Simulation summary

rutile-type silicon(IV) oxide was studied in MACE-MPA-0 (machine-learned potential), where its energy relative to the Pna21 structure equals 207.0 meV/atom.
Within AM05, MgSiN2 [R-3m] is found to have an energy relative to the Pna21 structure of 164.3 meV/atom.
Within MS2, lithium metagallate (LiGaO2) [P4/mmm, no. 123] (remark: doubtful: it includes the strain energy of another functional's geometry) is found to have an energy relative to the Pna21 structure of 136.3 meV/atom.
Within PBE, zinc germanium dinitride (ZnGeN2) [P3m1, no. 156] (remark: doubtful: it includes the strain energy of another functional's geometry) is found to have an energy relative to the Pna21 structure of 194.0 meV/atom.
Within revTPSS, magnesium silicon diphosphide (MgSiP2) [R-3m, no. 166] (remark: doubtful: it includes the strain energy of another functional's geometry) is found to have an energy relative to the Pna21 structure of 170.5 meV/atom.
α-NaFeO2-type lithium selenoindate [R-3m, no. 166] was studied in PBEsol (remark: doubtful: it includes the strain energy of another functional's geometry), where its energy relative to the Pna21 structure equals -0.340 meV/atom.
Within LAK, magnesium germanium nitride (MgGeN2) [R-3m, no. 166] is found to have an energy relative to the Pna21 structure of 297.0 meV/atom.
Al2O3 [R-3] was studied in rigid-ion Morse (force field), where its energy relative to the Pna21 structure equals 95.23 meV/atom.